Calculated properties

Task: estimate the GGA-PBEsol result for Pt₃S (Cmcm).
Answer: formation energy 0.00 eV/atom